[ωB97M-V//r2SCAN+rVV10] am-SiO2 with 4.1 F per nm² of surface, ligand transfer F* + AlCl2(CH3) → Cl* + AlFCl(CH3), which hands Cl to a top Si atom (originally bonded to 3 O and 1 F), lateral cell area of 1.45 nm² (remark: r2SCAN+rVV10 missed its lab check on barriers; a higher saddle may lie on the way; one patch of a glass that a learned potential made; the surface is metastable, as it has a lower form): energy barrier from the adsorbed state = 1.06 eV, transition-state energy relative to the separated reactants = 0.19 eV, backward barrier from the adsorbed product state = 0.97 eV, max_(i<j) (E_j − E_i) along the reaction path, including desorption = 1.17 eV